SiO2 [P3121], cleavage on the (01-11) plane, α-quartz structure, cut between atomic planes 0.94 Å apart, with O outermost on both sides
functional: r2SCAN+rVV10 on r2SCAN geometries
remark: not checked against measurements; the indices depend on the axes' setting, which may be turned 180° about c from the usual one
ideal work of separation W_sep to create two unrelaxed surfaces: 6.04 J/m²
critical stress σc for rigid cleavage, estimated at the r²SCAN peak-stress opening: 46.1 GPa

HfZrO4 [No. 7], Sc replacing Hf paired with an interstitial H atom, polar orthorhombic phase, Hf and Zr in alternate (001) planes, charge -1, spin 1/2, about C1 symmetry, nucleus: H with 1 O at 1.00 Å, 1 Sc at 2.36 Å and 1 Hf at 2.42 Å, part of the defect, 2.6 Å from the atom with the most spin
functional: DD-PBE0 on HSE06 geometries
remark: this charge is never the stable one
¹H Fermi contact coupling: 7.61 MHz
¹H dipolar hyperfine coupling T (A∥ = a_iso + 2T): 16.8 MHz
atomic spin population (Voronoi partitioning): 0.193 electrons

bare diamond(100), with symmetric dimers (2×1), Si atom (in C2H6ClSi; bonded to 2 C and Cl, and to C of the surface) of reacted SiMe3Cl (split into C2H6ClSi (on C) and CH3 (on C)), 0.99 nm⁻² coverage
functional: PBEsol ΔSCF on r2SCAN+rVV10 geometries
remark: not checked against measurements; other products may be lower
Si 2p3/2 XPS chemical shift vs. Si bonded to 3 C and one Cl in gas-phase TMCS: -0.26 eV

HfB2 [P6/mmm], AlB2-type structure, in shear on (0001) along [1-100], other stresses relaxed
functional: RPBE
remark: the same calculation in r2SCAN missed its lab check; in r2SCAN an instability sets in before the peak
theoretical shear strength at the first true-stress peak: 39.8 GPa

an O vacancy with 2 N in place of 2 O beside it near the interface of amorphous SiO2 on amorphous InGaZnO4, 2.2 Å into the amorphous InGaZnO4 from interface 1
functional: HSE06
remark: one site in one model
net spin moment of the cell at charge +1: 1 μB
Hirshfeld spin population of the most spin-polarized atom, N, charge state +1: 0.80 μB

single Sb adatom at a close-packed step on the Pt(100) surface
functional: transition-state theory on RPBE with r2SCAN+rVV10's prefactor
remark: the same calculation in r2SCAN+rVV10 missed its lab check on barriers; the prefactor is assumed, and may be tenfold off
interlayer mass-transport rate per path, exchange mechanism, downward, at 25 °C: 2.4e-09 s⁻¹
interlayer mass-transport rate per path, exchange mechanism, downward, at 100 °C: 4.1e-05 s⁻¹
interlayer mass-transport rate per path, exchange mechanism, downward, at 250 °C: 2.7 s⁻¹
interlayer mass-transport rate per path, exchange mechanism, downward, at 400 °C: 1300 s⁻¹

amorphous In-Zn oxide (In:Zn = 1:3), In atom (neighbours O at 2.05, 2.17, 2.19, 2.27 and 2.29 Å; nearest metal Zn at 2.96 Å; 3.04 Å from the defect) at interstitial H (charge +1; as a hydroxyl; nearest metals Zn at 2.3 Å, Zn at 2.5 Å, In at 2.8 Å, In at 2.8 Å and In at 3.0 Å)
functional: r2SCAN ΔSCF
remark: not checked against measurements; a learned potential made the glass; includes a lasting rearrangement of the glass; without the cell's charged background, about 0.2 eV higher per unit of positive charge
In 3d core-level binding energy shift relative to the In average in the defect-free film: 0.32 eV

additional O atom in a-W36Si14N50, mean across models, occupation ½ of the energetically most favourable site, ideal triplet O2 gas
functional: PBEsol on rescaled r2SCAN geometries
remark: not checked against measurements; a learned potential made the glass
gas pressure at 25 °C as log₁₀(p/bar): -125.3
gas pressure at 100 °C as log₁₀(p/bar): -98.2
gas pressure at 400 °C as log₁₀(p/bar): -50.2

alpha-SnO, N replacing O paired with an O vacancy defect, charge +1, atom: Sn with 1 N at 2.15 Å and 2 O at 2.15 to 2.21 Å, 2.2 Å from the defect
functional: PBEsol ΔSCF on r2SCAN geometries
remark: such values missed their lab check, which had only other elements; less sure, as charge may have moved towards the hole
EB(Sn 3d) − EB(Sn 3d, perfect crystal): -0.06 eV

a-InGaZnO4, O atom (neighbours Ga at 1.87 Å (which has 4 O), In at 2.09 Å (6 O), In at 2.22 Å (6 O)), quenched structure 8, no defects, broadening of 1 eV, energy axis shifted so the ZnO peak matches experiment
functional: LAK with a full core hole on r2SCAN geometries
remark: not checked against measurements; a learned potential made the glass
peak absorption cross section at the oxygen K edge (1st peak out of 3): 0.73 Mb
O K-edge XAS peak cross-section (peak 2 of 3): 1.01 Mb
σ_abs at the 3rd of 3 O K-edge peaks: 0.41 Mb

amorphous InGaO_x (In/Ga = 1/5), Ga atom (bonded to 5 O; 2.48 Å from the defect) at interstitial H (charge +1; as a hydroxyl; nearest metals Ga at 2.5 Å, Ga at 2.6 Å, In at 2.8 Å, Ga at 2.8 Å and Ga at 2.8 Å)
functional: HSE06 on r2SCAN geometries
remark: such values missed their lab check; a learned potential made the glass; includes a lasting rearrangement of the glass
⁷¹Ga quadrupole coupling C_Q (eQV_zz/h): -15.4 MHz

clean tantalum (110) surface, ordered monolayer of the amine C8H19N (R-NH2 → RNH2*, R = octyl)
functional: r2SCAN+rVV10 on rev-vdW-DF2 geometries
remark: not checked against measurements; a small difference, which magnifies errors
reaction energy ΔEr per molecule inserted into the monolayer (from 3.72 to 4.35 molecules/nm², negative if downhill): -1.1 eV
reaction energy ΔEr per molecule inserted into the monolayer (from 4.35 to 5.21 molecules/nm², negative if downhill): -1.2 eV